Computed values

formula; symmetry; theory; remark; NiMn–PdMn mixing energy (Pm-3m endmembers as reference) [meV per atom]
NiPdMn2; I4/mmm; PBEsol; "not the ground state; doubtful: the cell and its end members may not have kept one structure"; 47.59